First-principles data

r²SCAN run on TiO2 (P-1) finished: magnetization M = 0.00 μ_B/atom
r²SCAN run on Ni5Cu10C2 (P3m1) (remark: the magnetic order is undecided) finished: magnetization M = 0.18 μ_B/atom
r²SCAN run on TiGe2O6 (P42/mnm) finished: magnetization M = 0.00 μ_B/atom
r²SCAN run on Ge2MgO12W3 (No. 167) finished: magnetization M = 0.00 μ_B/atom
r²SCAN run on Co2IrPd5Pt2 (P4/mmm) finished: magnetization M = 0.77 μ_B/atom
r²SCAN run on AgBaCu4 (No. 65) finished: magnetization M = 0.00 μ_B/atom
r²SCAN run on BiO3Sb (No. 18) finished: magnetization M = 0.00 μ_B/atom
r²SCAN run on AlC2Lu2Ta (No. 194) finished: magnetization M = 0.00 μ_B/atom
r2SCAN+rVV10 run on Bi4InTe7 (P-3m1) finished: magnetization M = 0.00 μ_B/atom
r2SCAN+rVV10 run on AuGaTe2 (No. 115) finished: magnetization M = 0.00 μ_B/atom
r²SCAN run on BrC8Sc6Ta3 (No. 164) finished: magnetization M = 0.00 μ_B/atom
r2SCAN+rVV10 run on As3Ga3HgSe2Zn (No. 1) finished: magnetization M = 0.00 μ_B/atom
r2SCAN+rVV10 run on MoInB (Cmcm) finished: magnetization M = 0.00 μ_B/atom
HSE06+D3 run on Br4S7W3 (No. 11) finished: magnetization M = 0.00 μ_B/atom
r2SCAN+D4 run on As2Se3Y4 (No. 164) finished: magnetization M = 0.00 μ_B/atom
LAK run on Na3LiO2 (P-1) finished: magnetization M = 0.00 μ_B/atom
r²SCAN run on CoGe2RhSc2 (No. 11) (remark: the magnetic order is undecided) finished: magnetization M = 0.00 μ_B/atom
r²SCAN run on yttrium metaborate (YB3O6) (No. 1) finished: magnetization M = 0.00 μ_B/atom
r²SCAN run on Ag14Sb12O37 (R3) finished: magnetization M = 0.00 μ_B/atom
HSE06 run on O4Rb4Ti (No. 15) finished: magnetization M = 0.00 μ_B/atom
HSE06 run on InO6Tl3 (No. 73) finished: magnetization M = 0.00 μ_B/atom
r2SCAN+U+rVV10 run on BF5Ni (No. 82) (remark: the magnetic order is undecided) finished: magnetization M = 0.29 μ_B/atom
r2SCAN+rVV10 run on CNTh2 (No. 166) finished: magnetization M = 0.00 μ_B/atom
r2SCAN+rVV10 run on Pt2Sr3 (No. 148) finished: magnetization M = 0.00 μ_B/atom
r²SCAN run on Ge16Hf7O48Si (No. 3) finished: magnetization M = 0.00 μ_B/atom
r²SCAN run on Ti5Al11 (C2/m) finished: magnetization M = 0.00 μ_B/atom
SCAN run on YHf5Zr10O29Cl (P1) finished: magnetization M = 0.00 μ_B/atom
r²SCAN run on PdAl5F18 (P-1) (remark: the magnetic order is undecided) finished: magnetization M = 0.04 μ_B/atom
r²SCAN run on Heusler MnRu2Si finished: magnetization M = 0.00 μ_B/atom
r²SCAN run on pyrochlore Lu2O7V2 (No. 227) finished: magnetization M = 0.18 μ_B/atom; vs measured: saturation moment per atom = 0.169 μB (pyrochlore, 4.2 K)
PBEsol run on Al4Ba (No. 139) finished: magnetization M = 0.00 μ_B/atom
r2SCANh run on KLa2AlSe5 (I4/mcm) finished: magnetization M = 0.00 μ_B/atom